Calculated properties

According to DFT (r2SCAN), NaTiO2 [R3m] has a lattice parameter along the a axis of 2.954 Å and a lattice parameter c of 16.80 Å.
According to AM05, a sheet of TiSn2S6 [C2/m] (2 layers) has an EA of 5.80 eV.
At the PET-OMAD-S (machine-learned potential) level, TiNbMo2 [Imm2] shows a cell volume per atom of 15.9 Å3/atom.
According to DFT (PBE), iodine at the tellurium position (I_Te) (6-fold site) in a sheet of InAlSTe2 (25% I) has a thickness d from the bottommost to the topmost atom of 7.032 Å, a mean dopant-site bond length (CN = 6) of 3.188 Å and a relative variation of the area per atom of 2.271 %.